Calculated properties

With r2SCAN on r2SCAN+rVV10 geometries, we obtain for a surface Hf atom (bonded to 6 O, and to S of the adsorbate; 1.8 Å below the adsorbate-free surface's top heavy atom) beside intact adsorbed PhSH on OH-terminated m-HfO$_{2}$(-111) (terminal OH: 2.3 nm⁻², bridging OH: 2.3 nm⁻²) (0.76 nm⁻² coverage) a ground-state Bader charge of Hf of 2.62 e and a q$_{Bader}$(Hf) with the core hole (hole charge included) of 2.73 e.